DFT results

| Crystal | Symmetry | Theory | ΔH_f [eV atom⁻¹] |
|---|---|---|---|
| C3H11NO7P2Zn | P-1 | r²SCAN+rVV10 | -1.01 |
| CuIn₄Pd₁₅ | P4/mmm | r2SCAN meta-GGA | -0.39 |
| PaS₆Sb₂Tl₂ | C2/m | r²SCAN+rVV10 | -0.77 |
| BaSrNiO4 | I4mm | r²SCAN+U | -2.12 |